{"compound": "InAl3As2Sb2", "space_group": "Cmm2, orthorhombic", "system": "neutral arsenic vacancy, 32 atoms per supercell, pure elements as reference", "method": "DFT-LDA", "remark": "doubtful: it includes the strain energy of another functional's geometry", "defect formation energy [eV]": 3.3}
{"compound": "Hf4SbAs2P", "space_group": "P-6m2, hexagonal", "system": "(11-20)-oriented surface, d_slab = 5.6 Å", "method": "r²SCAN+rVV10", "density of states within about 0.2 eV of the Fermi level [states/eV per atom]": 0.376}
{"compound": "Na4NiPdCr2F14", "space_group": "C2/m, monoclinic", "method": "DFT (PBEsol)", "largest spin moment on one atom [μB]": 2.762}
{"compound": "niobium diboride", "space_group": "P-3m1, trigonal", "system": "germanium substitutional on niobium, site fraction 1/18", "method": "HISS", "density of states within about 0.4 eV of the Fermi level [states/eV per atom]": 0.258}
{"compound": "Zr4N3 (zirconium nitride)", "space_group": "P-1, triclinic", "method": "HISS", "density of states within about 0.4 eV of the Fermi level [states/eV per atom]": 0.309}
{"compound": "Pt3In", "space_group": "P63/mmc", "method": "WC", "density of states within about 0.2 eV of the Fermi level [states/eV per atom]": 0.853}
{"compound": "La4AgAl intermetallic", "space_group": "P4/mmm, tetragonal", "method": "r²SCAN+rVV10", "volume [Å³ per atom]": 29}
{"compound": "Mg2Sc6CO", "space_group": "Fm-3m, cubic", "system": "zinc substitutional on magnesium, site fraction 1/6", "method": "r2SCAN meta-GGA", "lattice constant a [Å]": 9.055, "mean distance from the doped site to its 12 nearest neighbours [Å]": 3.158, "change in volume per atom [%]": -1.423}